Calculated properties

Formula  Case  Theory  Remark  Total-energy difference E − E_R3m [meV/atom]
2H-silicon carbide  started as wurtzite  WC  doubtful: it includes the strain energy of another functional's geometry  3.22